r2SCAN run on orthorhombic Co2Au3In2Bi (space group #25) finished: density of states within about 0.2 eV of the Fermi level = 0.478 states/eV per atom, spin polarisation near the Fermi level = -41.68 %, largest spin moment on one atom = 1.798 μB
r2SCAN run on monoclinic Sr4MgZnSb4 (space group #8), (001) plane strained biaxially by +1.5%, remaining dimensions unchanged finished: electron effective mass = 0.31 m_e
r2SCAN run on cubic BaYAg4 (space group #216), lattice parameters set to BaYPt4 values finished: reflectance at 589 nm = 69.37 %, refractive index at 589 nm = 1.829, extinction coefficient at 589 nm = 3.986, refractive index at 193 nm = 1.319, extinction coefficient at 193 nm = 1.899
vdW-DF2 run on tetragonal Ta2Co2AlBi (space group #122) finished: formation energy = -0.13 eV/atom
r2SCAN+D3(BJ) run on trigonal RuCuF6 (space group #163), lattice parameters set to RuAgF6 values finished: magnetic moment = 0.38 μB/atom
r2SCAN run on monoclinic Sc4PSeS2 (space group #10), biaxial ε∥ = -1%, (100) plane finished: density of states within about 0.2 eV of the Fermi level = 0.422 states/eV per atom, energy relative to the unstrained cell = 2.082 meV/atom, mean in-plane stress, positive in tension = -1.666 GPa
WC run on rock-salt CsCl (space group Fm-3m) finished: Poisson's ratio (Hill average) = 0.297, longitudinal speed of sound in a polycrystal = 2.582 km/s, transverse speed of sound in a polycrystal = 1.387 km/s, elastic Debye temperature = 133.5 K [lab value: CsCl (CsCl structure, Pm-3m): longitudinal speed of sound 2.839 km/s (polycrystal, derived from elastic constants and density, VRH average), transverse speed of sound 1.585 km/s (polycrystal, derived from elastic constants and density, VRH average), Debye temperature 159 K (298 K, from elastic constants); CsCl (Pm-3m): Poisson's ratio 0.27]
r2SCAN run on orthorhombic Cu2HgGeS2Te2 (space group #42) finished: calculated band gap = 0.00 eV